Simulation summary

Calculations on ordered Zn0.5Hg0.5Se (No. 115) with DFT (PBE) yield a lowest zone-center optical phonon frequency (negative if imaginary) of 34.32 cm⁻¹.
Calculations on NaIO2F2 (Cmcm) with HSE06@PBE yield a calculated direct band gap of 5.873 eV.
With DFT (PBE), we obtain for TaNb2CO2 (No. 8) (+1.5% [010] uniaxial strain) a mean atomic volume of 11.5 A^3/atom.
With MACE-MPA-0 (machine-learned potential), we obtain for NbMo (No. 65) (under biaxial strain of -3% in the (001) plane, other dimensions fixed) an energy relative to the unstrained structure of 58.29 meV/atom and a mean in-plane stress σ∥ (positive = tensile) of -20.59 GPa.
With PET-OMat-S (machine-learned potential), we obtain for Mg14CuMnO16 (No. 123) a mean atomic volume of 9.8 A^3/atom.
With DFT (r2SCAN), we obtain for YGaAlN3 (No. 156) (remark: doubtful: the cell is unstable against strain in DFT) a bulk modulus K of 209 GPa.
Calculations on Ga4Al2Sb2PN3 (No. 6) (+0.8% [001] uniaxial strain) with MACE-MPA-0 (machine-learned potential) yield a mean atomic volume of 19.4 A^3/atom.
With DFT (PBEsol), we obtain for Cs2CuSbF6 (P4/mmm) a bulk modulus K of 28 GPa.
Calculations on Sr2Cu3O5 (No. 71) (under biaxial strain of -3% in the (100) plane, other dimensions fixed) with PBE+D3 yield a DOS within ~0.2 eV of EF of 0.328 states/eV per atom.
Calculations on Ti2Ag (No. 139) (1.5 GPa) with PET-OMat-S (machine-learned potential) (remark: without LO-TO splitting) yield a maximum zone-center phonon frequency (no LO-TO splitting) of 286 cm⁻¹.
With DFT (PBE), we obtain for In3AlGaN2As3 (Cm) a mean atomic volume of 20.8 A^3/atom.
With rev-vdW-DF2, we obtain for ordered GeS0.5Se0.5 (No. 31) (biaxial ε∥ = +0.8%, (010) plane) a mean atomic volume of 22.5 A^3/atom.